First-principles data

[MGGAC] Ag₂Pb₂S₃ in C2/m, monoclinic: direction-averaged hole mass mh (harmonic mean) = 0.582 m0
[r²SCAN] CdAlBiTe in R3m, rhombohedral: direction-averaged hole mass mh (harmonic mean) = 0.063 m0, Hill-averaged shear modulus GH = 19.89 GPa, modulus of elasticity (Hill average) = 51.57 GPa, C11 = 71.52 GPa, C12 = 28.07 GPa
[optB88-vdW] InBiS3 in Cmc21: direction-averaged hole mass mh (harmonic mean) = 0.803 m0
[r2SCAN+D3(BJ)] BaSr₂SiO₅ in Fmmm, orthorhombic (remark: doubtful): direction-averaged hole mass mh (harmonic mean) = 1.088 m0
[HSE] PbTi₂SnO₆ in R3m, rhombohedral: direction-averaged hole mass mh (harmonic mean) = 0.670 m0
[WC] HfTeH2 in I4mm: direction-averaged hole mass mh (harmonic mean) = 0.757 m0
[AK13] RbKCdO₂ in I4mm, tetragonal (remark: doubtful): direction-averaged hole mass mh (harmonic mean) = 2.939 m0
[BEEF-vdW] Ca₂PtH₄ in I4/mmm, tetragonal: direction-averaged hole mass mh (harmonic mean) = 0.407 m0, Hill-averaged shear modulus GH = 29.49 GPa, modulus of elasticity (Hill average) = 73.13 GPa, C11 = 93.86 GPa, C12 = 17.96 GPa